| formula | space group | system | functional | remark | result |
|---|---|---|---|---|---|
| transition state of the gas-phase protolysis Mo(CH2CHCH2)Cp(CO)2 + HCl → MoCpCl(CO)2 + CH3CHCH2 | - | step 1 of 2 on the singlet surface | ωB97X-D3(BJ) | - | H-C distance (bond that the reaction forms) 1.28 Å; H-C Mayer bond order (bond that the reaction forms) 0.51 |
| alpha-Al2O3 | - | O monovacancy (V_O), charge -1, spin 1/2, about C1 symmetry, nucleus: O with 4 Al at 1.82 to 1.97 Å, 1.89 Å from the atom with the most spin | PBEsol on HSE06 geometries | this charge is never the stable one | isotropic ¹⁷O hyperfine coupling a -60.6 MHz; axial ¹⁷O hyperfine coupling b (A∥ = a + 2b) -4.85 MHz; quadrupole coupling eQVzz/h of ¹⁷O 2.16 MHz; net spin on the atom (in its Voronoi cell) 0.044 electrons |
| gas-phase reaction PH2(OiPr) → PH3 + Me2CO | - | - | CCSD(T)//PBE0-D3(BJ) | not checked against measurements | activation enthalpy at 298 K (one step) 311.4 kJ/mol |
| clean Si0.5Ge0.5(001)-2×1 | - | band of the symmetric As-H stretch of AsH2 bonded to Si (one mode per cell) at the reacting site after the step AsH3(g) → AsH2* + H* (at the two atoms of one dimer (bare Si and bare Si)), in-plane cell area of 2.5 nm² | GGA-PBEsol | the product may have lower forms | mean length of the stretching bonds 1.538 Å |
| reaction Ti(cyclo[CCHCHCHCH])* → Ti* + cyclo[CCHCHCHCH]* on Si-terminated TiSi(210) (axes b < c < a) | - | - | harmonic transition-state theory on r2SCAN+rVV10//rev-vdW-DF2 | the same calculation in rev-vdW-DF2 missed its lab check on barriers | log10 of the forward rate constant in s⁻¹ (200 °C) -4.5; log10 of the forward rate constant in s⁻¹ (300 °C) -1.5; log10 of the forward rate constant in s⁻¹ (400 °C) 0.6; log10 of the backward rate constant in s⁻¹ (300 °C, per site at unit coverages) 9.6 |
| Si(CH3)3–CH3 + H3O⁺(aq) (Si–C acid hydrolysis, low-k OSG cluster model) | - | 3 additional explicit water molecules, 1 M etchant, dissociative pathway | r2SCAN-D4/SMD//B3LYP-D4 | this method missed its lab check; the change with temperature is unreliable; probably too high, as the hydronium must stay beside the bond | log10 of the Eyring rate per bond in s⁻¹ (80 °C, 1 mol/L of etchant) -9.9; log10 of the Eyring rate per bond in s⁻¹ (160 °C, 1 mol/L of etchant) -7.2 |
| diamond-cubic Ge | Fd-3m | vacancy of Ge next to interstitial H, at the measured lattice, charge -1, atom: Ge with 1 H at 1.54 Å and 3 Ge at 2.43 to 2.44 Å, 1.5 Å from the defect | r2SCAN meta-GGA | the ground state's spin is unsure | Bader charge of Ge (ground state) 0.25 e; change in the Bader charge of Ge (from the perfect crystal) 0.25 e |
| the gas-phase reaction [InMe2I]2 → 2 InMe2I | - | - | a collision-limit estimate on ωB97M-V//PBE0-D3(BJ) | not checked against measurements | log10 of an upper bound on the high-pressure rate constant in s⁻¹ (200 °C) 6.5; log10 of an upper bound on the high-pressure rate constant in s⁻¹ (300 °C) 8.7; log10 of an upper bound on the high-pressure rate constant in s⁻¹ (400 °C) 10.3 |
| gaseous Y(OH)⁺ | - | doublet, cation of: hydroxoyttrium | ωB97X-D3(BJ) | - | Hirshfeld charge on the Y atom 1.17 e; Hirshfeld charge on the hydroxo ligand -0.17 e; Hirshfeld spin population on the Y atom 0.98; Hirshfeld spin population on the hydroxo ligand 0.02 |
| HBr adsorbed on Si-terminated hexagonal MoSi2(10-11) | - | - | rev-vdW-DF2 | this method missed its lab check | adsorption energy (negative if bound) -0.29 eV |
| β-Si3N4(0001) (NH2: 6.0 nm⁻², NH: 6.0 nm⁻²) | - | band of the rock of NH2 bonded to Si (2 modes per cell) at the reacting site before the step N-H* + Si(nPr)Cl3 → N-Si(nPr)Cl2* + HCl, in-plane cell area of 1.5 nm² | GGA-PBEsol | not checked against measurements; less sure, as it couples to atoms that were held | infrared intensity (per cell, field normal to the surface) 0.6 km/mol |
| clean Ru(0001) | - | reaction HfCp2Cl2 → C10H9Cl2Hf* + H* (by C-H scission; HfCp2Cl2 = dichlorobis(cyclopentadienyl)hafnium) at a full inhibitor layer of acetic acid (bound by AcOH → C2H3O2* + ½ H2; 7.6 per nm²), less one molecule per cell,, A = 1.57 nm² per cell | r2SCAN+rVV10 | not checked against measurements | transition-state energy (relative to the separated reactants) 1.97 eV; activation barrier (from the adsorbed state) 2.47 eV; shift of the transition-state energy by the inhibitor (inhibited less uninhibited surface, each at its best site) 4.07 eV; reaction energy (from the separated reactants to the adsorbed products) 1.79 eV |